MoOCl4 adsorbed on bare α-Al2O3(0001), coverage 0.73 per nm², intact
functional: ωB97M-V//r2SCAN+rVV10
remark: not checked against measurements; partly dissociated, with a bond stretched by over 18%; a bond of the surface opens
adsorbate binding energy Eb (more negative = stronger binding): -2.70 eV

MeOH adsorbed on Si(100)-(2×1), with one NH2 and one H on each dimer, and every NH2 on the same side of the row, intact molecule, surface coverage 0.85 nm^-2
functional: ωB97M-V//r2SCAN+rVV10
remark: not checked against measurements
adsorbate binding energy Eb (more negative = stronger binding): -0.58 eV

CH3CHCH2 adsorbed on Si-terminated t-WSi2(112)
functional: rev-vdW-DF2
remark: this method missed its lab check
adsorption energy ΔE_ads (exothermic negative): -1.34 eV
formation energy with CH4(g) and H2(g) as reference states: 1.49 eV

Al(C2H5)3 on the Al-precovered (16.4 atoms nm⁻²), Al/Sc-terminated Al3Sc(111) surface, surface cell area 1.16 nm²
functional: r2SCAN+rVV10//rev-vdW-DF2
remark: the same calculation in rev-vdW-DF2 missed its lab check on clean surfaces; the surface itself rearranges; an adsorbed state may be short-lived
adsorption energy ΔE_ads (exothermic negative): -1.47 eV
adsorption energy difference from the bare surface (positive if weaker): -0.01 eV

ScCp3 adsorbed on bare Cu(111), coverage 1.14 per nm², intact
functional: r2SCAN+rVV10 in VASP
remark: this method missed its lab check; partly dissociated, with a bond stretched by over 18%
adsorbate binding energy Eb (more negative = stronger binding): -1.32 eV

BuOH adsorbed on bare Mo(110), intact molecule, surface coverage 0.89 nm^-2
functional: r2SCAN+rVV10
remark: this method missed its lab check
adsorbate binding energy Eb (more negative = stronger binding): -1.28 eV

SiH3Cl adsorbate on a tetragonal MoSi2(112) slab with Si termination and a pre-existing F adlayer of 14.5 atoms nm⁻², surface cell area 1.24 nm²
functional: r2SCAN+rVV10//rev-vdW-DF2
remark: the same calculation in rev-vdW-DF2 missed its lab check on clean surfaces; the surface itself rearranges; the layer has a lower arrangement that the search missed; may include a further rebuilding of the surface
adsorption energy ΔE_ads (exothermic negative): -0.52 eV
adsorption energy difference from the bare surface (positive if weaker): -0.17 eV

aniline adsorbed on fluorinated monoclinic HfO2(001), with 7.6 bridging F per nm², intact molecule, surface coverage 0.95 nm^-2
functional: HSE06-D3//r2SCAN+rVV10
remark: not checked against measurements; one of several forms of this termination; the surface is metastable, as it has a lower form
adsorbate binding energy Eb (more negative = stronger binding): -1.67 eV